clean RuAl(110) surface, recoil ejection of Ru from the surface, kick along the outward normal to the Ru atom, which has 4 Ru-Ru and 6 Ru-Al bonds to the surface and is outermost, 1.00 nm² cell at 0 K, one trajectory after a recoil of 7.863 eV by r2SCAN molecular dynamics → force on ruthenium directed back towards the surface at 153.13 fs 0.71 eV/Å, force on ruthenium directed back towards the surface at 203.77 fs 0.34 eV/Å
Ta4N5 (space group I4/m, no. 87), iron-on-nitrogen substitution (Fe_N), the lowest of the inequivalent sites by r²SCAN (remark: not checked against measurements) → dissolution energy of Fe with bulk Fe and N2 as reference states 3.39 eV
(101) surface of α-cristobalite SiO2 with 4.9 Q³ silanols/nm², band of the rock of CH2 bonded to C and O (mixed with the O-C stretch of CH2 bonded to C and O; the 2nd highest in wavenumber of 3 such; one mode per cell) at the reacting site after the step O-HfCl3* + glycol → O-HfCl2(OCH2CH2OH)* + HCl (earlier: HfCl4 binds at O-H and loses Cl as HCl), 1.6 nm² cell by GGA-PBEsol (remark: not checked against measurements; another conformer than in r2SCAN+rVV10; the product may have lower forms; rough, from few k-points) → IR intensity per cell summed over both in-plane directions 18 km/mol
argutite (GeO2), vacancy–silicon defect pair (V_Ge–Si_Ge), charge -3, spin 1/2, about C1 symmetry, nucleus: Si with 6 O at 1.76 to 1.81 Å, part of the defect, 1.8 Å from the atom with the most spin by HSE (remark: the isotropic part lacks core polarization) → isotropic HFCC of ²⁹Si 24.5 MHz, ²⁹Si dipolar hyperfine coupling T (A∥ = a_iso + 2T) -0.79 MHz
monoclinic ZrO2 (space group P21/c), Sc on Zr's site next to interstitial H, charge -1, spin 1/2, about C1 symmetry, nucleus: Zr with 7 O at 2.04 to 2.29 Å, 3.39 Å from the atom with the most spin by HSE (remark: hardly checked against measurements for such a metal; this charge is never the stable one; much of the isotropic part may be the PAW potential's error; the isotropic part is numerically unsure by about 3 MHz; the orbital term is left out, and may be large; the isotropic part lacks core polarization) → isotropic ⁹¹Zr HFCC 10.7 MHz
reaction SiN(CH3)2* + H* → HN(CH3)2* + Si* on Si-terminated ZrSi2(021) (axes c < a < b) by optB88-vdW//rev-vdW-DF2 (remark: the same calculation in rev-vdW-DF2 missed its lab check; the saddle is only one stage's, and another may be higher; DFT didn't follow the whole path) → energy barrier measured from the isolated adsorbed reactants 1.74 eV
amorphous mixed oxide of indium, gallium and zinc in the atomic proportions 1:4:1, H atom (neighbours Zn at 1.64 Å (which has 3 O), Ga at 1.83 Å (5 O); nearest O at 2.48 and 2.50 Å) at interstitial H (charge -1; as H on metal; nearest metals Zn at 1.6 Å, Ga at 1.8 Å, Ga at 2.4 Å, Ga at 2.8 Å and Ga at 2.9 Å) by LAK on r2SCAN geometries (remark: such values missed their lab check, which had only other elements; a learned potential made the glass; usually not the lowest form at this charge; includes a lasting rearrangement of the glass) → ²H C_Q 0.048 MHz, electric-field-gradient (EFG) asymmetry η 0.69
amorphous HfO2 with 6.7 OH per nm², then modified (added HCl: 0.8 per nm²), recoil ejection of HfCl from the surface, kick along the outward normal to the group HfCl as a whole, which has 6 Hf-O bonds to the surface and whose Hf lies 3.26 Å below the highest atom, 1.19 nm² cell at 0 K, one trajectory after a recoil of 20.41 eV, the departing fragment being the kicked atoms with any ligands that hung on them, less any that have broken away by r2SCAN molecular dynamics (remark: may be off, as the trajectory didn't conserve energy well; a learned potential made the glass) → E⊥ of the departing fragment at 125.8 fs 4.24 eV, E⊥ of the departing fragment at 154.3 fs 3.73 eV, E⊥ of the departing fragment at 182.8 fs 2.75 eV, E⊥ of the departing fragment at 212.8 fs 2.68 eV, E⊥ of the departing fragment at 245.8 fs 2.54 eV, E⊥ of the departing fragment at 283.3 fs 1.83 eV